- SiH3CH3 adsorbed on Si-terminated PtSi(011) (axes b < a < c) precovered with 4.4 PF3 per nm², cell cross-section 1.58 nm^2: rev-vdW-DF2 (remark: the layer rearranges into a lower form than its reference; the search may have missed a lower arrangement of the layer) carbon–hydrogen bond length in the adsorbate 1.10 Å, carbon–silicon bond length in the adsorbate 1.88 Å, longest Si-H bond length in the adsorbate 1.51 Å
- As dangling bond (back-bonds to one As, one Ga and one In) near Al2O3 on In0.5Ga0.5As(001) with an As-terminated surface, 1.4 Å into the In0.5Ga0.5As from interface 2, the lower As-terminated (001) face of In0.5Ga0.5As against Al2O3, total charge 0, reaction: among the atoms of As-H + HF, a step that breaks As-H, As-H and Al-F and forms As-F and H-H: HSE06 (remark: one path at one site in one model; an end point may not be fully relaxed; the path dips below its end; not checked against measurements) reaction energy ΔEr (EFS − EIS) 2.19 eV
- a regular O atom near the interface of SiO2 on the polar faces of 4H-SiC, 0.9 Å into the amorphous SiO2 from interface 1, the Si face, (0001), of 4H-SiC against SiO2, total charge +1, reaction: H in a bond of the channel → H on the interface's O: HISS (remark: one path at one site in one model; the reactants have a lower arrangement; not checked against measurements) Ea (forward) 0.61 eV, reaction energy ΔEr (EFS − EIS) -0.64 eV
- co-substituted antipolar Pbca-ZrO2 with Al at a cation fraction of 6.25% and H at an anion fraction of 3.12%, relaxed lattice parameters and positions (zero stress), one Zr30Al2O62H2 SQS, no configurational averaging: HSE06 on r2SCAN+rVV10 geometries (remark: not checked against measurements) calculated band gap (counting any defect levels) 5.26 eV
- OH on Se's site in free-standing monolayer GeSe (puckered): rev-vdW-DF2 (remark: not checked against measurements) formation energy when neutral (from O2 gas, H2 gas and solid Se) -0.76 eV
- Ti(OiPr)4 adsorbed on bare GaAs(110), molecular adsorption, coverage 0.55 nm⁻²: r2SCAN+rVV10 Bader charge on the adsorbate (net, positive for electron loss) -0.08 e, ΔE_vac on adsorption -1.10 eV
- hexagonal Os [P63/mmc], Re diffusion by exchange with a vacancy, on the Os sublattice, in a pair with one Os vacancy: RPBE on r2SCAN geometries (remark: not checked against measurements) Em in the (001) plane 3.01 eV, upper bound on the migration barrier for three-dimensional diffusion 3.15 eV, peak energy of the highest impurity–vacancy exchange step, measured from the most strongly bound impurity–vacancy pair 2.92 eV, solute–vacancy binding energy (positive = attractive) -0.02 eV
- diffusion of the interstitial N in bulk fluorite NiSi2: PBEsol (remark: not checked against measurements) migration energy barrier 0.35 eV
- Si, defect pair of interstitial C and a Sn substitutional, charge -1, Cs symmetry, local vibrational mode: the 2nd highest of 4 found about its light atoms: r2SCAN (remark: the defect has a further local mode, which wasn't calculated) harmonic vibrational wavenumber 864 cm⁻¹, harmonic frequency calculated in the 64-atom host supercell with one k-point 862 cm⁻¹, harmonic frequency with ¹³C substituted for ¹²C at the defect C atom 839 cm⁻¹, ω_harm (²⁸Si → ³⁰Si at one Si 1.76 Å from defect C) 858 cm⁻¹
- product complex for the gas-phase ligand-exchange reaction InCl3 + Ga(CH3)3 → In(CH3)Cl2 + Ga(CH3)2Cl, singlet spin state: PBE0-D3(BJ)//ωB97X-D3(BJ) (remark: not checked against measurements) enthalpy relative to the separated reactants at 298 K -166.9 kJ/mol
- Si0.5Ge0.5(100)-(2×1), with one H on each dimer atom, recoil ejection of GeH from the surface, kick 50° from the outward normal at a random open azimuth to the group GeH as a whole, which has 2 Ge-Ge and 1 Ge-Si bonds to the surface and whose Ge lies 1.45 Å below the highest atom, 1.22 nm² cell at 0 K, one trajectory after a recoil of 9.039 eV: r2SCAN molecular dynamics potential energy change at 205.89 fs 6.06 eV, potential energy change at 269.44 fs 6.34 eV, potential energy change at 344.25 fs 6.50 eV
- amorphous In-Ga oxide (In:Ga = 1:2), O atom (bonded to 4 Ga; 3.87 Å from the defect) at an O vacancy (charge +2; the missing O was bonded to 3 Ga; nearest metals Ga at 1.9 Å, Ga at 2.2 Å, Ga at 2.6 Å, In at 2.8 Å and Ga at 3.1 Å): r2SCAN (remark: such values missed their lab check; a learned potential made the glass; includes a lasting rearrangement of the glass; the sign means little, as η is near 1) NQCC C_Q for ¹⁷O -2.69 MHz, asymmetry ηQ of the quadrupole coupling tensor 0.99
- perovskite BaZrO3:In,Nb (1 In_Zr + 1 Nb_Zr per 8 f.u.), most stable configuration found, fully relaxed, P-1 symmetry, pseudocubic a ≤ b ≤ c: LDA (remark: the same calculation in r2SCAN+rVV10 missed its lab check; its symmetry isn't settled) soft-mode frequency along the a axis 101 cm⁻¹, wavenumber of the soft transverse optical phonon polarised along b 112 cm⁻¹, soft-mode frequency along the c axis 101 cm⁻¹, soft-mode fraction of the ionic dielectric tensor component ε_ion,aa 0.37, soft-mode share of the b-axis lattice permittivity 0.33, relative weight of the soft mode in the phonon part of the permittivity (E ∥ c) 0.24
- cleavage of the Si–O bond of a Si(OH)2-O unit in the ring cluster Si(OH)2O(SiH2O)3 (modelling SiO2) by H3PO4 in the presence of H3O⁺ in aqueous solution, 1 M pre-complexed etchant, +3 explicit H2O, associative route: ωB97M-V/C-PCM//B3LYP-D4 (remark: this method missed its lab check) relative Gibbs energy of the pre-reactive complex (25 °C, separated reactants as zero) 41.2 kJ/mol, G_rel of the Si–O bond-forming, H-transfer transition state TS1 (25 °C, zero at separated reactants) 72.7 kJ/mol, ΔG(INT1, adduct) at 25 °C relative to separated reactants 57.3 kJ/mol, second-intermediate free energy referenced to the free reactants (adduct, 25 °C) 66.4 kJ/mol, Gibbs energy ΔG at 25 °C of the third TS referenced to the separated reactants (Si–O bond rupture accompanied by 2 hydrogen transfers) 74.8 kJ/mol, free energy of the product complex with respect to the isolated reactants at 25 °C 46.2 kJ/mol
- ZnSe, Ca-on-Zn substitution: DD-RSH-CAM nearest-neighbour Ca–Se distance, charge state 0 2.69 Å, displacement of Ca from the lattice site in charge state 0 0.07 Å
- clean Ir(111) surface, band of the Ir-H stretch of IrH bonded to 9 Ir (one mode per cell) at the reacting site before the step Me* + H* → CH4 (earlier: CH4 dissociates at a bond to H), supercell cross-section 1.0 nm²: r2SCAN+rVV10 (remark: not checked against measurements) infrared intensity per cell for polarization perpendicular to the surface 0.5 km/mol
- single Rh impurity atom in amorphous BN with sp² bonding, in the 0 charge state, mean over the most stable site of each cell: r2SCAN (remark: the glass is a bond-switching model; the guest binds to a flaw of the glass in some cells) net Bader charge of Rh 0.21 e, total spin moment M_tot 1 μ_B
- ordered Hf0.5Zr0.5O2 [P21], Rh-on-Zr substitution, ordered alloy: r2SCAN with HSE06 band edges (remark: not converged with the cell's size; less sure for a partly filled d or f shell; a charge may not be stable; the carriers may be the host's own; the host's gap may be too narrow) (3+/2+) level relative to the valence band maximum 0.10 eV, (3+/2+) level's depth below the conduction band minimum 5.61 eV
- ZnTe (F-43m) with Ga on 3.12% of the Zn sites (5.6×10²⁰ cm⁻³), periodic array of neutral dopants, at the undoped r2SCAN+rVV10 lattice, no spin-orbit coupling: TASK on r2SCAN geometries (remark: not checked against measurements; the conduction band edge is ill-defined) doping-induced energy shift of the lowest sublevel of the split minority-spin conduction band minimum -0.504 eV, spectral weight w of the lowest-lying sublevel of the minority-spin conduction-band edge 22 %, doping-induced shift of the second-lowest level of the split conduction band edge (minority spin) 0.038 eV, minority-spin spectral weight of the second-lowest CBM sublevel 74 %
- a free-standing (001) film of 6 cation layers cut from polar orthorhombic (Pca21) Hf0.5Zr0.5O2, polar axis c, Hf and Zr in alternate planes, 1×2 cell, with 2 × (OH⁻ added on the positive face and H⁺ added on the negative face), doped with 2 Sc for Hf and 1 O vacancy per 53 Å² cell, dopants in the middle layers: PBEsol on r2SCAN+rVV10 geometries (remark: not checked against measurements; includes a rearrangement of a face) Sc incorporation energy from bixbyite Sc2O3 with monoclinic HfO2 formed 0.118 eV per Sc
- gaseous Te(NEtMe)2, name: bis(ethylmethylamido)tellurium: r2SCAN-D4//ωB97X-D3(BJ) (remark: not checked against measurements; the ion is at best metastable) adiabatic ionization potential 6.70 eV
- F/Al(100) at a coverage of 9.4 atoms/nm², recoil ejection of AlF from the surface, AlF given 10.63 eV along the outward surface normal as one unit, bound by 4 Al-F bonds, Al 2.09 Å beneath the top atom, 1.27 nm² cell, T = 0 K, one MD run, leaving fragment counted as the kicked atoms and any ligands that stayed on them, without those that detached: r2SCAN molecular dynamics (remark: may be off, as the trajectory didn't conserve energy well) KE_⊥ of the departing fragment at 93.62 fs 1.39 eV, KE_⊥ of the departing fragment at 117.09 fs 0.74 eV, KE_⊥ of the departing fragment at 146.97 fs 0.92 eV, KE_⊥ of the departing fragment at 177.29 fs 0.35 eV, KE_⊥ of the departing fragment at 209.41 fs 0.31 eV, KE_⊥ of the departing fragment at 268.2 fs 0.08 eV
- the gas-phase ligand exchange BBr3 + SiH(CH3)3 → BHBr2 + SiBr(CH3)3: PBE0-D3(BJ)//ωB97X-D3(BJ) (remark: not checked against measurements) ΔrH(298 K) -47.6 kJ/mol
- AlAs, defect pair of an O-on-As substitution and an O-on-As substitution, charge +2, C2v symmetry, local vibrational mode: the 6th highest of 10 found about its light atoms, in a phonon gap: r2SCAN (remark: further local modes may be missing) mode kinetic energy fraction on Al at 1.90 Å from the defect's O 0.06, fraction of the mode's kinetic energy on an Al atom 1.94 Å from the defect's O (3rd largest fraction among 4 such atoms) 0.05, 4th largest fractional contribution to the kinetic energy of the mode among the 4 aluminum atoms 1.94 Å from the defect's oxygen atom 0.05, kinetic energy distribution (KED) fraction for one arsenic atom in the vicinity of the defect 0.02